Simulation summary

According to r2SCAN meta-GGA, a random alloy of Ru0.5Co0.5 [P63/mmc] has a mean sizes of spin moments in atomic spheres (Co) of 1.80 μB and a mean sizes of spin moments in atomic spheres (Ru) of 0.13 μB.
According to r²SCAN+U, a random substitutional alloy of CaV0.875Sn0.125O3 [No. 62] has a mean sizes of spin moments in atomic spheres (V) of 0.76 μB.
According to r2SCAN meta-GGA, a random alloy of Sc0.25V0.75N [Fm-3m] has a mean sizes of spin moments in atomic spheres (V) of 1.11 μB.
According to r²SCAN+U, a random substitutional alloy of LaV0.25Y0.75O3 [No. 14] has a mean sizes of spin moments in atomic spheres (V) of 1.54 μB.
At the r²SCAN+U level, a random substitutional alloy of Gd0.375Ca0.625TiO3 [No. 62] shows a mean sizes of spin moments in atomic spheres (Gd) of 6.85 μB and a mean sizes of spin moments in atomic spheres (Ti) of 0.27 μB.
According to r2SCAN meta-GGA, a random substitutional alloy of La3Ir0.25Sb0.75O7 [No. 63] has a mean sizes of spin moments in atomic spheres (Ir) of 0.80 μB.
At the r2SCAN meta-GGA level, a random alloy of Cr0.75V2.25Ge [Pm-3n] shows a mean sizes of spin moments in atomic spheres (V) of 0.24 μB and a mean sizes of spin moments in atomic spheres (Cr) of 1.02 μB.
According to r²SCAN+U, a random substitutional alloy of Sr2Cr0.75Al0.25TaO6 [No. 225] (remark: The cell didn't keep the structure that is given, since the atoms of one kind of site moved 0.18 Å together, so its values are those of a distorted form) has a mean sizes of spin moments in atomic spheres (Cr) of 2.37 μB.